DFT results

[TiO(H2O)5]²⁺ dissolved in water, octahedrally coordinated, singlet spin state by B3LYP-D4/C-PCM with no outer waters => bond distance between titanium and the oxo oxygen 1.616 Å, shortest titanium–water bond length 2.069 Å, maximum Ti–O distance to coordinated water 2.309 Å